compound & space group & system & theory & maximum phase-matched d$_{eff}$ at 1064 nm [pm/V] & nonlinear optical figure of merit d²/n³ for phase matching at 1064 nm [pm²/V²] & orientationally averaged second-order non-linear coefficient d for a 1064 nm pump [pm/V] & largest second-harmonic d coefficient for all-parallel polarisations at a fundamental wavelength of 1064 nm [pm/V] \\
\hline
K2 O11 P4 & C2 & wavelength: 1064 & at 1064 nm, r2SCAN carried to HSE06's gap by Miller's rule & 0.38 & 0.047 & 0.32 & 0.47 \\
caesium iodate (CsIO$_{3}$) & R3m & wavelength: 1064 & at 1064 nm, r2SCAN carried to HSE06's gap by Miller's rule & 5.45 & 4.91 & 6.07 & 8.19 \\